Computed values

Hf$_{2}$Au on a SiGe (001) substrate by DFT-r2SCAN => interface energy 0.32 J/m²
substitutional Mg impurity (Ge or Si site) at the Si$_{0.75}$Ge$_{0.25}$-on-Si(001) interface, 1.69×10¹⁴ atoms/cm² by DFT-r2SCAN (remark: the alloy is an ordered stand-in) => energy relative to the main interface site (in place of Ge, in the second atomic layer of Si0.75Ge0.25) 0.07 eV, energy relative to the main interface site (in place of Si, in the second atomic layer of Si0.75Ge0.25) 0.00 eV, energy relative to the main interface site (in place of Si, in the interior of Si0.75Ge0.25) -0.06 eV